ThGeF8 in Pm; r²SCAN+rVV10; bulk modulus B 34 GPa
alpha-tellurium dioxide; r²SCAN; bulk modulus B 40 GPa [experimental value: bulk modulus 47.35 GPa (tetragonal, 298 K, adiabatic, Hill average from single-crystal constants, ultrasonic pulse)]
LuPt2B in P6_222; PBE; bulk modulus B 168 GPa
GdYZr3N5 in R3m; r²SCAN; bulk modulus B 220 GPa
Ca2Rh2Be in C2/c; r²SCAN; bulk modulus B 76 GPa
KCdBi in P4/nmm; r²SCAN+rVV10; bulk modulus B 24 GPa
LaAu2Sb in P63/mmc; r²SCAN; bulk modulus B 85 GPa
UTa2B6 in P6/mmm; r²SCAN; bulk modulus B 271 GPa
ScInTe2 in P-3m1; r²SCAN+rVV10; bulk modulus B 36 GPa
Ba2ZnF6 in I4/mmm; r²SCAN; bulk modulus B 67 GPa
MgAl2O4 (magnesium aluminate) in P2/c; r²SCAN; bulk modulus B 161 GPa [experimental value: MgAl2O4 (spinel, Fd-3m): bulk modulus 203.1 GPa]
GdScSb in P4/nmm; r²SCAN; bulk modulus B 70 GPa
Ti3Ru4As in P4/mmm; r²SCAN; bulk modulus B 231 GPa
Ni2Au7Ga3 in Pmmm; r²SCAN; bulk modulus B 146 GPa
Tl2MnCr2O6 in Pnma; r²SCAN+rVV10; bulk modulus B 109 GPa
LaCeTeF4 in R3m; r²SCAN+U; bulk modulus B 92 GPa